B2 InRh, Fe(In) center, on 1 of 16 sublattice sites by r2SCAN+rVV10 -> density of states within about 0.4 eV of the Fermi energy 0.485 states/eV per atom, degree of spin polarisation around E_F -6.94 %, total spin moment per cell 4.421 μB, highest spin moment of any atom 3.494 μB
Sr2PtZn7 in P-4m2, neutral Zn vacancy (site 5 of 5), 30-atom cell by r2SCAN -> density of states within about 0.4 eV of the Fermi energy 0.422 states/eV per atom
AlIn2Sb3 in P1, No. 1, Si(Sb) center (next to 3 Al, 1 In and 2 Sb), on 1 of 18 sublattice sites by MVS -> density of states within about 0.4 eV of the Fermi energy 0.340 states/eV per atom
TaTi3C2N2 in R-3m, No. 166 by MS-PBEl -> density of states within about 0.4 eV of the Fermi energy 0.355 states/eV per atom
Rh3BaGe2 in Imma, No. 74, Ga(Ge) center, on 1 of 12 sublattice sites by PBEsol -> density of states within about 0.4 eV of the Fermi energy 0.423 states/eV per atom
PtAu in P63/mmc by LDA -> density of states within about 0.4 eV of the Fermi energy 0.725 states/eV per atom
MoTa2Si2 in P4/mbm, No. 127, Ge(Si) center, on 1 of 12 sublattice sites by r2SCAN -> density of states within about 0.4 eV of the Fermi energy 0.541 states/eV per atom
Ni2PdPtSi2 in P4mm, No. 99 by HSE06 -> density of states within about 0.4 eV of the Fermi energy 0.107 states/eV per atom
Ga6Rh4Sr in P-6m2, No. 187 by MS-B86bl -> density of states within about 0.4 eV of the Fermi energy 0.415 states/eV per atom
Pb3ZnLa5 in P63/mcm, No. 193 by HSE06 -> density of states within about 0.4 eV of the Fermi energy 0.846 states/eV per atom, Voigt–Reuss–Hill shear modulus 23.93 GPa, E_VRH 61.84 GPa, elastic stiffness coefficient c11 95.17 GPa, elastic stiffness coefficient c12 46.34 GPa, elastic stiffness coefficient c13 29.66 GPa
Ni4RhTa in F-43m, No. 216 by r2SCAN -> density of states within about 0.4 eV of the Fermi energy 1.033 states/eV per atom
4Hb-TaS2, Li(Ta) center (site 2 of 2), on 1 of 12 sublattice sites by HSEsol -> density of states within about 0.4 eV of the Fermi energy 0.368 states/eV per atom